{"compound": "amorphous HfO2 slab, bare before 0.8 HF per nm² were added", "system": "recoil ejection of HfF from the surface, centre-of-mass kick of 27.29 eV on HfF along the outward normal, anchored by 5 Hf-O bonds, Hf 2.00 Å under the highest atom, 1.19 nm² cell, 0 K, one trajectory, fragment defined as the kicked atoms plus attached ligands, excluding any that came off", "method": "r2SCAN molecular dynamics", "remark": "a learned potential made the glass", "surface-ward force on the departing fragment at 220.3 fs [eV/Å]": 1.45, "surface-ward force on the departing fragment at 245.8 fs [eV/Å]": -0.52, "surface-ward force on the departing fragment at 272.8 fs [eV/Å]": 4.09}
{"compound": "(111) face of silicon with I at a coverage of 2.6 nm⁻² substituting for H in an original termination of one H per outermost atom", "system": "recoil ejection of SiI from the surface, kick along the outward normal to the group SiI as a whole, which has 3 Si-Si bonds to the surface and whose Si lies 2.48 Å below the highest atom, 1.15 nm² cell at 0 K, one trajectory after a recoil of 29.13 eV, the departing fragment being the kicked atoms with any ligands that hung on them, less any that have broken away", "method": "r2SCAN molecular dynamics", "surface-ward force on the departing fragment at 8.78 fs [eV/Å]": 3.27, "surface-ward force on the departing fragment at 17.82 fs [eV/Å]": 4.73, "surface-ward force on the departing fragment at 27 fs [eV/Å]": 3.68, "surface-ward force on the departing fragment at 36.32 fs [eV/Å]": 2.64, "surface-ward force on the departing fragment at 45.8 fs [eV/Å]": 2.06, "surface-ward force on the departing fragment at 55.47 fs [eV/Å]": 2.07}